crystal; case; functional; remark; result
solution-phase oxidation by HO2⁻ of the Ge–Si linkage in GeH2(SiH3)–SiH3 (a cluster mimicking SiGe, with water as solvent); no additional explicit water molecules, 1 M etchant, stepwise oxidation; LC-ωPBE-D3(BJ)/SMD//B3LYP-D4; "this method missed its lab check; with so few waters the separated reactants lie too high, so the etchant seems too reactive"; "ΔGRC relative to isolated reactants (T = 25 °C) 26.6 kJ/mol; G(TS1) − G(separated reactants) for Si–O formation at 25 °C 31.7 kJ/mol; G_rel (intermediate, scissile bond intact, 25 °C, zero at separated reactants) -7.2 kJ/mol; Gibbs energy of the second transition state relative to the separated reactants (Ge-O forms, Ge-Si breaks and O-O breaks, 25 °C) 36.7 kJ/mol; Gibbs free energy of the product complex relative to the separated reactants at 25 °C -419.9 kJ/mol"
the aqueous cleavage of the Si-F bond of Si(OSiH3)3-F (a cluster model of fluorinated SiO2) by NH3; 3 further explicit waters, etchant at 1 mol/L, associative path; r²SCAN-D4/SMD//B3LYP-D4; this method missed its lab check; "ΔGRC relative to isolated reactants (T = 25 °C) 33.7 kJ/mol; G(TS1) − G(separated reactants) for Si–N formation at 25 °C 58.3 kJ/mol; G_rel of the intermediate (adduct, 25 °C, separated reactants as reference) 27.7 kJ/mol; ΔG‡(TS2) with respect to the separated reactants for Si–F bond scission at 25 °C 86.4 kJ/mol; Gibbs free energy of the product complex relative to the separated reactants at 25 °C 62.8 kJ/mol"
aqueous oxidation of the Si-As bond of Si(OH)3-AsH2 (a cluster model of arsenic-doped silicon) by peracetic acid; explicit solvation by 3 extra waters, 1 molar etchant, oxidation in more than one elementary step; PBE0-D3(BJ)/SMD//B3LYP-D4; this method missed its lab check; "ΔGRC relative to isolated reactants (T = 25 °C) 16.7 kJ/mol; Gibbs energy of the first transition state relative to the separated reactants (As-O forms and O-O breaks, 25 °C) 66.4 kJ/mol; Gibbs energy of the first intermediate relative to the separated reactants (with the bond whole after the oxidant has split, 25 °C) -257.3 kJ/mol; Gibbs free energy change ΔG on going from the separated reactants to the second TS (Si–O bond formation) at 25 °C -230.4 kJ/mol; Gibbs energy of the second intermediate relative to the separated reactants (adduct after the oxidant has split, 25 °C) -243.2 kJ/mol; G(TS3, Si-As breaking) − ΣG(isolated reactants) at 25 °C -236.7 kJ/mol"
the aqueous cleavage of the Si-N bond of Si(OH)3-NH2 (a cluster model of silicon nitride) by water; 4 further explicit waters, in pure water, associative path; r²SCAN-D4/SMD//B3LYP-D4; this method missed its lab check; "ΔGRC relative to isolated reactants (T = 25 °C) 0.6 kJ/mol; G(TS1) − G(separated reactants) for Si–O bond formation with H transfer at 25 °C 34.7 kJ/mol; free energy of intermediate 1 (adduct) at 25 °C with respect to the separated reactants 32.4 kJ/mol; ΔG of the second intermediate vs. separated reactants (adduct, 25 °C) -12.9 kJ/mol; G(TS3, Si-N breaking) − ΣG(isolated reactants) at 25 °C -0.2 kJ/mol; Gibbs free energy of the product complex relative to the separated reactants at 25 °C -39.8 kJ/mol"
the aqueous cleavage of the Si-O bond of SiF3-OAs(OH)2 (a cluster model of arsenic-doped oxide) by acid hydrolysis with H3O⁺; 3 further explicit waters, etchant at 1 mol/L, associative path; ωB97M-V/SMD//B3LYP-D4; "this method missed its lab check; probably too high, as the hydronium must stay beside the bond"; "ΔGRC relative to isolated reactants (T = 25 °C) 36.1 kJ/mol; G(TS1) − G(separated reactants) for Si–O formation at 25 °C 47.1 kJ/mol; free energy of intermediate 1 (adduct) at 25 °C with respect to the separated reactants 39.5 kJ/mol; Gibbs free energy change from the isolated reactants to the second transition state (hydrogen transfer) at 25 °C 59.1 kJ/mol; ΔG of the second intermediate vs. separated reactants (adduct, 25 °C) 54.1 kJ/mol; relative Gibbs energy of intermediate 3 (adduct, 25 °C, separated reactants = 0) 44.0 kJ/mol"
aqueous cleavage of the Sn-O bond of Sn(OH)3-OSn(OH)2CH3 (a cluster model of a tin-oxo resist) by H2O2 (keeping its O-O bond); 1 M etchant, 3 more waters treated explicitly, bond from the metal to the incoming group forms first; PBE0-D3(BJ)/SMD//B3LYP-D4; "this method missed its lab check; includes the metal's uptake of water; the metal may hold too few waters; forms with a further bridge, which can be much lower, were left out"; "ΔGRC relative to isolated reactants (T = 25 °C) -32.8 kJ/mol; G(TS1) − G(separated reactants) for Sn–O formation at 25 °C -1.0 kJ/mol; G_rel of the 1st intermediate (intact bond, new metal-bound group other than H2O, T = 25 °C, referenced to separated reactants) -27.2 kJ/mol; Gibbs free energy of TS2 (2 H transfers) relative to the separated reactants at 25 °C -16.8 kJ/mol; ΔG of the second intermediate vs. separated reactants (bond intact, new ligand other than H2O on the metal, 25 °C) -22.2 kJ/mol; Gibbs free energy of the product complex relative to the separated reactants at 25 °C 8.3 kJ/mol"
aqueous cleavage of the Si-C bond of Si(OH)3-CH2OH (a cluster model of a low-k film, as made or after a plasma) by acid hydrolysis with H3O⁺; with 3 extra water molecules treated explicitly, 1 mol L⁻¹ etchant, via a dissociative pathway; LC-ωPBE-D3(BJ)/SMD//B3LYP-D4; "this method missed its lab check; probably too high, as the hydronium must stay beside the bond"; "ΔGRC relative to isolated reactants (T = 25 °C) 29.8 kJ/mol; Gibbs energy of the first transition state relative to the separated reactants (Si-C breaks and H transfer, 25 °C) 190.4 kJ/mol; ΔG(intermediate) vs. separated reactants (bond broken, site left vacant, 25 °C) 126.3 kJ/mol; Gibbs free energy of the product complex relative to the separated reactants at 25 °C -78.2 kJ/mol"
cleavage of the Si–O bond by aqueous OH⁻ in the Si(OH)2F-OSiH3 cluster model of SiO2; plus 2 explicit H2O, etchant conc. 1 M, proceeding associatively; PBE0-D3(BJ)/SMD//B3LYP-D4; this method missed its lab check; "ΔGRC relative to isolated reactants (T = 25 °C) -37.9 kJ/mol; G(TS1) − G(separated reactants) for Si–O formation at 25 °C 21.4 kJ/mol; G_rel of the intermediate (adduct, 25 °C, separated reactants as reference) -31.8 kJ/mol; ΔG‡(TS2) with respect to the separated reactants for Si–O bond scission at 25 °C -4.2 kJ/mol; Gibbs free energy of the product complex relative to the separated reactants at 25 °C -37.5 kJ/mol"
Ge-H oxidation in GeH(SiH3)(OH)-H (SiGe model cluster) by CH3COOOH(aq); etchant conc. 1 M, single-step oxidation, 3 added explicit H₂O; PBE0-D3(BJ)/SMD//B3LYP-D4; this method missed its lab check; "ΔGRC relative to isolated reactants (T = 25 °C) 17.9 kJ/mol; transition-state free energy relative to infinitely separated reactants at 25 °C (Ge–O and H–O bonds form as Ge–H and O–O bonds break) 92.4 kJ/mol; Gibbs free energy of the product complex relative to the separated reactants at 25 °C -361.6 kJ/mol"
the aqueous oxidation of the Ge-Si bond of GeHF2-SiH3 (a cluster model of SiGe) by H2O2; 3 further explicit waters, etchant at 1 mol/L, multistep oxidation; ωB97M-V/C-PCM//B3LYP-D4; this method missed its lab check; "ΔGRC relative to isolated reactants (T = 25 °C) 16.9 kJ/mol; Gibbs energy at 25 °C of intermediate 1 (bond not yet cleaved) with respect to the infinitely separated reactants 49.4 kJ/mol; ΔG of IM2 relative to isolated reactants at 25 °C (bond broken, vacated site empty) 28.7 kJ/mol; Gibbs energy of the third transition state relative to the separated reactants (Ge-O forms, O-O breaks and H transfer, 25 °C) 83.7 kJ/mol; Gibbs free energy of the product complex relative to the separated reactants at 25 °C -438.2 kJ/mol"
aqueous cleavage of the Si-O bond of Si(CH3)3-OSi(OH)3 (a cluster model of a silylated oxide or low-k film) by acetic acid; plus 3 explicit H2O, etchant conc. 1 M, proceeding associatively; PBE0-D3(BJ)/SMD//B3LYP-D4; this method missed its lab check; "ΔGRC relative to isolated reactants (T = 25 °C) 9.1 kJ/mol; Gibbs free energy of the first transition state (Si-O bond formation and 2 H transfers) relative to the separated reactants at 25 °C 121.5 kJ/mol; G_rel of the intermediate (adduct, 25 °C, separated reactants as reference) 116.4 kJ/mol; free-energy change from the separated reactants to the second transition state (Si–O bond scission accompanied by hydrogen transfer) at 25 °C 117.1 kJ/mol; Gibbs free energy of the product complex relative to the separated reactants at 25 °C 39.0 kJ/mol"
wet-etch step in which HF in water breaks the Ga-P bond of the GaP cluster model Ga(OH)2(H2O)-PH2; 1 further explicit water, etchant at 1 mol/L, a path on which the metal first binds the new group; ωB97M-V/SMD//B3LYP-D4; "this method missed its lab check; includes the metal's uptake of water; the metal may hold too few waters"; "ΔGRC relative to isolated reactants (T = 25 °C) -6.2 kJ/mol; Gibbs free energy of the first transition state (Ga-F bond formation and 2 H transfers) relative to the separated reactants at 25 °C 26.0 kJ/mol; G_rel of the 1st intermediate (intact bond, new metal-bound group other than H2O, T = 25 °C, referenced to separated reactants) -26.1 kJ/mol; Gibbs free energy of TS2 (3 H transfers) relative to the separated reactants at 25 °C 43.8 kJ/mol; ΔG of the second intermediate vs. separated reactants (bond intact, new ligand other than H2O on the metal, 25 °C) -0.9 kJ/mol; Gibbs free energy of the product complex relative to the separated reactants at 25 °C -20.1 kJ/mol"
aqueous cleavage of the Si-N bond of Si(NH2)3-NHSiH3 (a cluster model of silicon nitride) by acetic acid; plus 3 explicit H2O, etchant conc. 1 M, proceeding associatively; LC-ωPBE-D3(BJ)/SMD//B3LYP-D4; this method missed its lab check; "ΔGRC relative to isolated reactants (T = 25 °C) 3.6 kJ/mol; G(TS1) − G(separated reactants) for Si–O bond formation with H transfer at 25 °C 33.1 kJ/mol; free energy of intermediate 1 (adduct) at 25 °C with respect to the separated reactants -10.6 kJ/mol; Gibbs free energy of TS2 (2 H transfers) relative to the separated reactants at 25 °C 9.7 kJ/mol; ΔG of the second intermediate vs. separated reactants (adduct, 25 °C) -48.3 kJ/mol; ΔG(TS3, Si–O formation) vs. separated reactants at 25 °C 1.5 kJ/mol"
the aqueous cleavage of the Si-O bond of SiF3-OGe(OH)3 (a cluster model of SiGe's oxide) by HF; 3 further explicit waters, etchant at 1 mol/L, associative path; ωB97M-V/C-PCM//B3LYP-D4; this method missed its lab check; "ΔGRC relative to isolated reactants (T = 25 °C) 19.2 kJ/mol; G(TS1) − G(separated reactants) for Si–F formation at 25 °C 42.5 kJ/mol; free energy of intermediate 1 (adduct) at 25 °C with respect to the separated reactants 2.0 kJ/mol; relative Gibbs energy of TS2 (Si-O formation and H transfer, 25 °C, separated reactants = 0) 22.5 kJ/mol; ΔG of the second intermediate vs. separated reactants (adduct, 25 °C) 9.9 kJ/mol; relative Gibbs energy of the third transition state (hydrogen transfer, 25 °C, separated reactants = 0) 8.9 kJ/mol"
the aqueous cleavage of the Si-Si bond of Si(AsH2)(SiH3)(OH)-SiH3 (a cluster model of silicon with arsenic) by HF2⁻; 3 further explicit waters, etchant at 1 mol/L, associative path; ωB97M-V/SMD//B3LYP-D4; this method missed its lab check; "ΔGRC relative to isolated reactants (T = 25 °C) 19.1 kJ/mol; G(TS1) − G(separated reactants) for Si–F formation at 25 °C 52.3 kJ/mol; free energy of intermediate 1 (adduct) at 25 °C with respect to the separated reactants 31.8 kJ/mol; relative Gibbs energy of TS2 (Si-Si cleavage, 25 °C, separated reactants = 0) 71.6 kJ/mol; ΔG(separated reactants → Int2) at 25 °C, with the bond cleaved and a new substituent on the central atom 58.4 kJ/mol; Gibbs free energy of the product complex relative to the separated reactants at 25 °C -99.0 kJ/mol"
cleavage of the Si–O bond by aqueous H2F3⁻ in the Si(OSiH3)F2-OSiH3 cluster model of SiO2; plus 3 explicit H2O, etchant conc. 1 M, proceeding associatively; LC-ωPBE-D3(BJ)/SMD//B3LYP-D4; this method missed its lab check; "ΔGRC relative to isolated reactants (T = 25 °C) 27.9 kJ/mol; G(TS1) − G(separated reactants) for Si–F bond formation with H transfer at 25 °C 40.0 kJ/mol; free energy of intermediate 1 (adduct) at 25 °C with respect to the separated reactants 12.4 kJ/mol; ΔG(TS2) vs. separated reactants (Si–F formation, 2 H transfers, 25 °C) 37.7 kJ/mol; ΔG of the second intermediate vs. separated reactants (adduct, 25 °C) 9.5 kJ/mol; relative Gibbs energy of intermediate 3 (adduct, 25 °C, separated reactants = 0) 9.4 kJ/mol"
aqueous oxidation of the Si-Si bond of Si(SiH3)2(OH)-SiH3 (a cluster model of silicon) by H2O2 with H3O⁺; 3 additional explicit water molecules, 1 M preassociated etchant, single-step oxidation; ωB97M-V/C-PCM//B3LYP-D4; this method missed its lab check; "ΔGRC relative to isolated reactants (T = 25 °C) 13.5 kJ/mol; Gibbs energy of the transition state relative to the separated reactants (2 Si-O bonds form, Si-Si breaks, O-O breaks and 3 H transfers, 25 °C) 112.1 kJ/mol; Gibbs free energy of the product complex relative to the separated reactants at 25 °C -521.0 kJ/mol"
Si–O bond cleavage in Si(OH)F2-OSiH3 (a cluster model of SiO2) by HF together with H3O⁺ in aqueous solution; with 3 extra water molecules treated explicitly, 1 mol L⁻¹ preassembled etchant, via an associative pathway; PBE0-D3(BJ)/SMD//B3LYP-D4; this method missed its lab check; "ΔGRC relative to isolated reactants (T = 25 °C) 26.9 kJ/mol; G(TS1) − G(separated reactants) for Si–F bond formation with H transfer at 25 °C 52.1 kJ/mol; free energy of intermediate 1 (adduct) at 25 °C with respect to the separated reactants 30.0 kJ/mol; Gibbs free energy change from the isolated reactants to the second transition state (hydrogen transfer) at 25 °C 35.7 kJ/mol; ΔG of the second intermediate vs. separated reactants (adduct, 25 °C) 28.4 kJ/mol; G(TS3, Si-O breaking) − ΣG(isolated reactants) at 25 °C 39.1 kJ/mol"
H3PO4-assisted hydrolysis of the Si–N bond in the SiCN cluster model Si(CH3)(OH)2-NHSiH3 in aqueous solution; plus 3 explicit H2O, etchant conc. 1 M, proceeding associatively; r²SCAN-D4/SMD//B3LYP-D4; this method missed its lab check; "ΔGRC relative to isolated reactants (T = 25 °C) 7.0 kJ/mol; G(TS1) − G(separated reactants) for Si–O formation at 25 °C 40.4 kJ/mol; G_rel of the intermediate (adduct, 25 °C, separated reactants as reference) 29.6 kJ/mol; free-energy change from the separated reactants to the second transition state (Si–N bond scission accompanied by hydrogen transfer) at 25 °C 30.8 kJ/mol; Gibbs free energy of the product complex relative to the separated reactants at 25 °C -27.1 kJ/mol"
the aqueous oxidation of the Si-Si bond of SiH(OH)-Si on an edge of a ten-atom cage cut from silicon and capped with H, as on a (100) face (a cluster model of silicon) by peracetic acid; 3 further explicit waters, etchant at 1 mol/L, multistep oxidation; ωB97M-V/C-PCM//B3LYP-D4; this method missed its lab check; "ΔGRC relative to isolated reactants (T = 25 °C) 25.9 kJ/mol; Gibbs free energy of the first transition state (Si-O bond formation and 3 H transfers) relative to the separated reactants at 25 °C 89.1 kJ/mol; G_rel of the intermediate (adduct, 25 °C, separated reactants as reference) 38.1 kJ/mol; Gibbs energy of the second transition state relative to the separated reactants (2 Si-O bonds form, Si-Si breaks and O-O breaks, 25 °C) 83.1 kJ/mol; Gibbs free energy of the product complex relative to the separated reactants at 25 °C -482.7 kJ/mol"
the aqueous cleavage of the Si-Ge bond of SiH(GeH3)(OH)-GeH3 (a cluster model of SiGe) by HF2⁻; 3 further explicit waters, etchant at 1 mol/L, associative path; ωB97M-V/C-PCM//B3LYP-D4; this method missed its lab check; "ΔGRC relative to isolated reactants (T = 25 °C) 22.6 kJ/mol; G(TS1) − G(separated reactants) for Si–F formation at 25 °C 46.2 kJ/mol; free energy of intermediate 1 (adduct) at 25 °C with respect to the separated reactants 29.8 kJ/mol; ΔG‡(TS2) with respect to the separated reactants for Si–Ge bond scission at 25 °C 41.4 kJ/mol; ΔG(separated reactants → Int2) at 25 °C, with the bond cleaved and a new substituent on the central atom 38.3 kJ/mol; ΔG(TS3, Si–F formation) vs. separated reactants at 25 °C 52.0 kJ/mol"
Ga-O bond cleavage by HF in aqueous solution in Ga(OH)2(H2O)-OSn(OH)3 (a cluster model for In, Ga, Zn or Sn oxides such as IGZO or ITO); 1 M etchant, 3 more waters treated explicitly, bond from the metal to the incoming group forms first; ωB97M-V/SMD//B3LYP-D4; "this method missed its lab check; includes the metal's uptake of water; the metal may hold too few waters; forms with a further bridge, which can be much lower, were left out"; "ΔGRC relative to isolated reactants (T = 25 °C) -28.0 kJ/mol; G(TS1) − G(separated reactants) for Ga–F bond formation with H transfer at 25 °C -12.1 kJ/mol; Gibbs free energy of the intermediate (bond intact, new non-water ligand on the metal) relative to the separated reactants at 25 °C -84.3 kJ/mol; ΔG‡(TS2) with respect to the separated reactants for Ga–O bond scission at 25 °C -36.5 kJ/mol; Gibbs free energy of the product complex relative to the separated reactants at 25 °C -47.7 kJ/mol"
aqueous cleavage of the Sn-O bond of Sn(OH)3-OGa(OH)2(H2O) (a cluster model of an oxide of In, Ga, Zn or Sn, such as IGZO or ITO) by H2O2 (keeping its O-O bond); 1 M etchant, 3 more waters treated explicitly, bond from the metal to the incoming group forms first; LC-ωPBE-D3(BJ)/SMD//B3LYP-D4; "this method missed its lab check; includes the metal's uptake of water; the metal may hold too few waters; forms with a further bridge, which can be much lower, were left out"; "ΔGRC relative to isolated reactants (T = 25 °C) -55.4 kJ/mol; G(TS1) − G(separated reactants) for Sn–O formation at 25 °C -4.5 kJ/mol; G_rel of the 1st intermediate (intact bond, new metal-bound group other than H2O, T = 25 °C, referenced to separated reactants) -17.2 kJ/mol; Gibbs free energy of TS2 (2 H transfers) relative to the separated reactants at 25 °C -13.3 kJ/mol; ΔG of the second intermediate vs. separated reactants (bond intact, new ligand other than H2O on the metal, 25 °C) -57.8 kJ/mol; Gibbs free energy change at 25 °C from the separated reactants to the third transition state (2 H transfers) -9.6 kJ/mol"
Si nitride Si-N bond cleavage by H2F3⁻ (Si(NHSiH3)3-NH2 cluster, aqueous phase); plus 3 explicit H2O, etchant conc. 1 M, proceeding associatively; r²SCAN-D4/SMD//B3LYP-D4; this method missed its lab check; "ΔGRC relative to isolated reactants (T = 25 °C) -8.3 kJ/mol; G(TS1) − G(separated reactants) for Si–F formation at 25 °C 14.8 kJ/mol; G_rel of the intermediate (adduct, 25 °C, separated reactants as reference) -49.9 kJ/mol; free-energy change from the separated reactants to the second transition state (Si–N bond scission accompanied by hydrogen transfer) at 25 °C -21.8 kJ/mol; Gibbs free energy of the product complex relative to the separated reactants at 25 °C -91.8 kJ/mol"